DFT results

At the r²SCAN+SOC level, the La5CS4 (110) surface (I4/m) (6.4-Å-thick slab) shows a vacuum work function of 2.34 eV.
According to LDA, a (11-20) film of RuB (about 7 Å thick) has a vacuum work function of 4.70 eV.